DFT results

LDA gives cubic NbCoPb (#216) a formation energy from the elements of -0.06 eV atom⁻¹. PET-OMat-S (machine-learned potential) gives Sr2NBr (R3m) an incompressibility of 42 GPa. PBEsol gives tetragonal ordered Y3HgAl0.5In1.5 (#107) a mean atomic volume of 24.8 A^3/atom. PBEsol predicts that tetragonal MgCd2S2Se (#119) (+0.8% biaxial strain in the (001) plane) has a calculated smallest direct gap of 1.325 eV.